When a neutral Pt-on-Au antisite defect in trigonal intermetallic Y3Pt2Au3 [P31m, #157] (supercell of 24 atoms) is calculated with r2SCAN, the average outward relaxation of the first-neighbor shell around the defect is -0.027 Å and the largest displacement of a host atom is 0.108 Å.

When a neutral Fe vacancy (site 3 of 3) in Fe3PtNi4 [Pmmm] (32-atom cell) is calculated with r2SCAN, the average outward relaxation of the first-neighbor shell around the defect is -0.051 Å and the largest displacement of a host atom is 0.142 Å.